Computed values

Task: estimate the DFT (r2SCAN) result for an O atom (bonded to 1 In and 2 Ga; 3.84 Å from the defect) at interstitial H (charge +1; as a hydroxyl; nearest metals Zn at 2.5 Å, Ga at 2.7 Å, In at 2.8 Å, Zn at 2.9 Å and Zn at 3.0 Å) in a-InGaZnO$_{4}$ at a low density of 5.53 g/cm³ (remark: such values missed their lab check; a learned potential made the glass).
Answer: quadrupole coupling C_Q of ¹⁷O 5.40 MHz and field-gradient asymmetry η 0.20

Q: What does rev-vdW-DF2 give for 3-atom iridium nucleus on α-cristobalite SiO$_{2}$(101) bearing 4.9 single (non-geminal) silanols per nm² (unreacted with the surface) (remark: the same calculation in r2SCAN+rVV10 missed its lab check; may include a change of the surface itself; rests on an intact structure that is metastable against reacting with the surface)?
A: The energy of the heaped or upright form less the flat-lying form is -0.32 eV.